A tungsten substitutional on molybdenum in IK₃Mo₂O₇ (P6₃/mmc, No. 194) (site fraction 1/4) was studied in LAK (remark: doubtful: it includes the strain energy of another functional's geometry), where its substitutional energy equals -0.3 eV.
An arsenic substitutional on selenium in rock-salt PbSe (site fraction 1/16) was studied in WC (remark: doubtful: it includes the strain energy of another functional's geometry), where its substitutional energy equals 1.7 eV.
An arsenic substitutional on selenium in PtSeTe (P3m1, No. 156) (site fraction 1/9) was studied in MACE-MPA-0 (machine-learned potential), where its substitutional energy equals 0.2 eV.
Within PBE, a mercury substitutional on aluminum (next to 4 N) in Al₂AsGa₂N₃ (P3m1, No. 156) (site fraction 1/8) is found to have a substitutional energy of 3.7 eV.